Crystal  Symmetry  System  Functional  Remark  Result
In5S7 (101) surface  C2/m, monoclinic  S termination above S and S  r2SCAN  -  surface energy σ 0.21 J/m^2
In2Te5(I)  -  vacant Te site, Wyckoff position 4a (0.49, 0.27, 0.74)  r2SCAN+rVV10 with HSE06 band edges  further charges may be stable  number of singly occupied orbitals in the 0 charge state 0.00; number of singly occupied orbitals in the -1 charge state 1
Ca2BiO6As  Cmc2_1, orthorhombic  vacant Ca site  HSE06  -  E(2+/+) - E_VBM 0.64 eV; E_CBM - E(2+/+) 3.88 eV
C3H5NO2SZn  P212121  neutral H vacancy, site 4a at 0.16 0.82 0.94, H-rich  r2SCAN+rVV10  -  E_form 1.63 eV